Simulation summary

| crystal | symmetry | method | calculated VBM–CBM gap [eV] |
|---|---|---|---|
| ordered Al0.5Ga1.5Te3 | P1 | HSE | 1.5 |